BeZnTe2 (space group No. 156) | PBEsol+SOC | electron effective mass 0.35 electron masses